Simulation summary

With r2SCAN meta-GGA, we obtain for tetragonal La<sub>2</sub>Sc<sub>2</sub>Ge<sub>2</sub>C (space group I4/mmm, tetragonal) (remark: doubtful: the average over energy may be far from the value at the Fermi level itself, and can even change the other way) a near-Fermi-level density of states (DOS, window half-width ≈ 0.4 eV) of 0.272 states/eV per atom. With r2SCAN meta-GGA, we obtain for a (10-11)-oriented surface of rhombohedral Li<sub>2</sub>BaCd<sub>2</sub>Ge<sub>2</sub> (space group R-3m, rhombohedral) (11.7 Å film) a workfunction of 3.41 eV. With DFT (PBEsol), we obtain for a substitutional hydrogen impurity at the oxygen site in tetragonal AgBO<sub>2</sub> (space group I-42d, tetragonal) (1 in 16) a ΔE<sub>sub</sub> of 3.48 eV. With r2SCAN meta-GGA, we obtain for a (010)-oriented surface of orthorhombic LiLa<sub>2</sub>O<sub>3</sub>H (space group Immm, orthorhombic) (5.6 Å film) an ionization potential of 3.62 eV. With HSE06 hybrid DFT, we obtain for neutral antisite tin on the selenium sublattice (site 3 of 8) in triclinic TiSn<sub>2</sub>PtSe<sub>8</sub> (space group P1, triclinic) (24-atom cell, from the pure elements) (remark: doubtful: it includes the strain energy of another functional's geometry) a ΔE<sub>f</sub> of 0.77 eV. With r2SCAN meta-GGA, we obtain for NpAsTe (space group P4/nmm) a net magnetic moment μ of 1.19 μB per atom. With DFT-LDA, we obtain for a substitutional aluminum impurity at the cobalt site in orthorhombic HfCoSi (space group Pnma, orthorhombic) (25% Al) a near-Fermi-level density of states (DOS, window half-width ≈ 0.4 eV) of 0.554 states/eV per atom. With PBEsol0, we obtain for the neutral tin self-interstitial in trigonal TiSnPt<sub>2</sub>S<sub>8</sub> (space group P3m1, trigonal) (36-atom cell) (remark: doubtful: the k-mesh, or the interpolation on it, may be too coarse) a net spin magnetic moment per cell of 0.500 Bohr magnetons.